MACE-MPA-0 (machine-learned potential) run on Rb₂RuI₆ in No. 225 finished: bulk modulus B_0 = 8 GPa
PET-OMat-S (machine-learned potential) run on Cu₂HfSe₃ in No. 12 finished: bulk modulus B_0 = 47 GPa
PET-MAD-S 1.6 (machine-learned potential) run on ordered TiGa₀.₅Al₁.₅ in No. 166 finished: bulk modulus B_0 = 107 GPa
DFT (PBEsol) run on Cs₂KMoBr₆ in No. 225 finished: bulk modulus B_0 = 17 GPa